Simulation summary

## fluorinated wurtzite ZnO(10-10), with 11.9 F per nm², reaction Zn* + 2 F* + HNMe2(g) → Zn vacancy + ZnF(NMe2)(g) + HF(g) at a top Zn atom (originally bonded to 4 F and 1 O), 1.34 nm² cell
HSE06-D3(BJ)//r²SCAN+rVV10 results
remark: r2SCAN+rVV10 missed its lab check on which materials etch; the surface is metastable, as it has a lower form
overall reaction energy per atom removed: 3.14 eV

## F-terminated m-HfO2(-111) (18.3 F nm⁻²), reaction Hf* + 4 F* + HNMe2(g) → Hf vacancy + HfF3(NMe2)(g) + HF(g) at a top Hf atom (originally bonded to already come out onto the surface, 6.3 Å from its site, and has 6 F), reconstructed surface, 1.31 nm² cell
HSE06-D3(BJ)//r²SCAN+rVV10 results
remark: r2SCAN+rVV10 missed its lab check on which materials etch; the surface has many rebuilt forms, and lower ones may exist; the surface is metastable, as it has a lower form
overall reaction energy per atom removed: 3.68 eV

## crystalline NiCl2 in R-3m, etch reaction NiCl2(s) + SMe2(g) → NiCl2(SMe2)(g)
HSE06-D3(BJ)//r²SCAN+rVV10 results
remark: only r2SCAN+rVV10 has a lab check's verdict
overall reaction energy per atom removed: 1.39 eV

## β-ZrF4(100) bearing one additional ZrF4 unit, reaction Zr* + 4 F* + SiCl4(g) → ZrF3Cl(g) + SiFCl3(g) at the added Zr atom (originally bonded to 6 F), 1.54 nm² surface cell
HSE06-D3(BJ)//r²SCAN+rVV10 results
remark: r2SCAN+rVV10 missed its lab check on which materials etch
overall reaction energy per atom removed: 1.35 eV

## (01-12) InF3, reaction In* + 3 F* + 3 HCl(g) → In vacancy + InCl3(g) + 3 HF(g) at a top In atom (originally bonded to 6 F), 1.17 nm² surface cell
r²SCAN+rVV10 results
remark: this method missed its lab check on which materials etch
overall reaction energy per atom removed: 3.23 eV

## bulk CuCl2 in C2/m, etch reaction CuCl2(s) + NH3(g) → CuCl2(NH3)(g)
r²SCAN+rVV10 results
overall reaction energy per atom removed: 0.67 eV

## Co(0001) with an adatom, reaction Co* + 2 Htfac(g) → Co(tfac)2(g) + H2(g) (tfac = trifluoroacetylacetonate) at the added Co atom (originally bonded to 3 Co), 1.31 nm² cell
RPBE//r²SCAN+rVV10 results
remark: not checked against measurements; another spin state is close in energy
overall reaction energy per atom removed: -0.06 eV

## adsorbate-free β-Ga2O3(010), reaction Ga* + 3 Htfac(g) → Ga vacancy holding 3 H + Ga(tfac)3(g) (tfac = trifluoroacetylacetonate) at a top Ga atom (originally bonded to 3 O), 1.37 nm² surface cell
ωB97M-V//r²SCAN+rVV10 results
remark: r2SCAN+rVV10 missed its lab check on which materials etch; the surface is metastable, as it has a lower form
overall reaction energy per atom removed: -4.22 eV

## (10-14) MgCl2, reaction Mg* + 2 Cl* + 2 THF(g) → Mg vacancy + MgCl2(THF)2(g) at a top Mg atom (originally bonded to 5 Cl), 1.56 nm² surface cell
r²SCAN+rVV10 results
remark: not checked against measurements
overall reaction energy per atom removed: 0.88 eV

## crystalline CoCl2 in R-3m, etch reaction CoCl2(s) + 2 PEt3(g) → CoCl2(PEt3)2(g)
HSE06-D3(BJ)//r²SCAN+rVV10 results
remark: only r2SCAN+rVV10 has a lab check's verdict; another spin state is close in energy
overall reaction energy per atom removed: -0.70 eV

## α-AlF3(01-12) plus one AlF3 unit, reaction Al* + 3 F* + 2 Zn(C2H5)2(g) → AlF(C2H5)2(g) + 2 ZnF(C2H5)(g) at the added Al atom (originally bonded to 5 F), 1.92 nm² surface cell
rev-vdW-DF2//r²SCAN+rVV10 results
remark: r2SCAN+rVV10 missed its lab check on which materials etch
overall reaction energy per atom removed: 4.13 eV

## fluorinated anatase TiO2(101), with 10.3 F per nm², reaction Ti* + 4 F* + 3 Al(CH3)3(g) → Ti vacancy + TiF(CH3)3(g) + 3 AlF(CH3)2(g) at a top Ti atom (originally bonded to 4 O and 2 F), 1.16 nm² cell
r²SCAN+rVV10 results
remark: this method missed its lab check on which materials etch
overall reaction energy per atom removed: 3.94 eV